DFT results

- Sc2ZnSnO6 in R3, -2% uniaxial strain along [0001]: PBEsol cell volume per atom 11 Å³ per atom
- Sr4ZnCdBi4 in Cm: SOGGA11 cell volume per atom 37 Å³ per atom
- C1 Hf2 N2 W2 in Imm2: MACE-MPA-0 (machine-learned potential) cell volume per atom 12 Å³ per atom
- B2 N1 P1 in P-4m2, +2.4% biaxial strain in the (110) plane: vdW-DF2 cell volume per atom 9 Å³ per atom
- barium strontium fluoride (BaSrF₂) in C2/m: r²SCAN+SOC cell volume per atom 28 Å³ per atom
- Ca1 Pb4 S3 Se2 in C2/m: r2SCAN cell volume per atom 27 Å³ per atom
- yttrium copper boride (Y₂Cu₆B) in Fm-3m: SevenNet-l3i5 (machine-learned potential) cell volume per atom 15 Å³ per atom
- Al2 B2 N5 Sc1 in Imm2: HSE06 cell volume per atom 9 Å³ per atom